Calculated properties

We ran r2SCAN on C replacing Si at the Σ11 (113)[1-10] STGB in fluorite-structure CoSi2 (replacing Si at the most compressed boundary site, coverage of one solute atom per 0.94 nm²) (remark: not checked against measurements) and found that its ΔE_seg from a substitutional site in bulk CoSi2 (negative = attractive) is -1.40 eV.
When Si-site Co at the coincidence heterointerface of CoSi2(111) (Si termination) with Ti(0001) (0.86 nm² per antisite atom, 7:12 coincidence of surface unit cells, 10.9° in-plane rotation, strain in Ti of -2.2% and -2.2%) is calculated with r2SCAN (remark: not checked against measurements; an idealized interface, with no sites tried inside the Ti; the partner has distorted; the host has moments that may be an artifact; the interface was relaxed in a higher electronic state), the solute segregation energy to the energetically preferred site from a substitutional site in bulk CoSi2 (negative if bound) is -0.27 eV.
When arsenic substituted for silicon at the coincidence interface between silicon-terminated CoSi2(111) and beta-Si3N4(0001) (Γ = 1/0.49 atoms/nm², 4:1 interface supercell, twisted by 0°, Si3N4 lattice strained -1.2% and -1.2%) is calculated with PBEsol (remark: not checked against measurements; an idealized interface, with no sites tried inside the Si3N4), the solute segregation energy to the energetically preferred site from a substitutional site in bulk CoSi2 (negative if bound) is -0.13 eV.
When Co substituting for Si at the coincidence interface of Si-terminated CoSi2(111) with two sheets of graphene (substituting on the most compressed Si site, one antisite atom per 1.10 nm², matched at 3:7 surface cells, rotated by 10.9°, graphene strained by 0.1% and 0.1%) is calculated with r2SCAN+rVV10 (remark: not checked against measurements; an idealized interface, with no sites tried inside the graphene; the antisite atom relaxes over 1 Å off that site), the ΔE_seg from a substitutional site in bulk CoSi2 (negative = attractive) is -0.04 eV.